First-principles data

PbFCl-type CaClF by DFT (r2SCAN) -> ρ<sub>calc</sub> 3.06 g/cm3, energy relative to competing phases -28 meV atom⁻¹, atomization energy per atom 4.94 eV/atom
rock-salt ThC in Fm-3m by r2SCAN+rVV10 -> ρ<sub>calc</sub> 10.60 g/cm3, energy relative to competing phases -5 meV atom⁻¹, atomization energy per atom 7.46 eV/atom, electronic DOS g(E<sub>F</sub>) 0.41 per eV per atom; vs experimental value: density = 10.67 g/cm³ (NaCl type, X-ray density), cohesive energy = 7.35 eV per atom (cubic, atomization energy from thermochemical data at 298 K)
Y<sub>3</sub>CaSi<sub>8</sub> in P-4m2, tetragonal by DFT (r2SCAN) -> ρ<sub>calc</sub> 3.74 g/cm3, atomization energy per atom 4.84 eV/atom, electronic DOS g(E<sub>F</sub>) 0.346 per eV per atom
BaSi<sub>2</sub> in P6/mmm, hexagonal by DFT (r2SCAN) -> ρ<sub>calc</sub> 4.25 g/cm3, energy relative to competing phases 63 meV atom⁻¹, atomization energy per atom 4.18 eV/atom, electronic DOS g(E<sub>F</sub>) 0.62 per eV per atom; vs experimental value: BaSi2 (orthorhombic BaSi2 type, Pnma): density = 3.68 g/cm³
ZnNaRbTe<sub>2</sub> in C2/c, monoclinic by r2SCAN+rVV10 -> ρ<sub>calc</sub> 4.11 g/cm3, energy relative to competing phases 35 meV atom⁻¹, atomization energy per atom 2.65 eV/atom
P<sub>8</sub>O<sub>17</sub> in Pm, monoclinic by r2SCAN+rVV10 -> ρ<sub>calc</sub> 2.74 g/cm3, atomization energy per atom 5.05 eV/atom
LiMgNiPt in F-43m by DFT (r2SCAN) -> ρ<sub>calc</sub> 8.90 g/cm3, atomization energy per atom 3.78 eV/atom, electronic DOS g(E<sub>F</sub>) 0.349 per eV per atom
zeolite ABW-type LiZnAsO<sub>4</sub>·H<sub>2</sub>O by DFT (r2SCAN) -> ρ<sub>calc</sub> 3.29 g/cm3, energy relative to competing phases 15 meV atom⁻¹, atomization energy per atom 4.02 eV/atom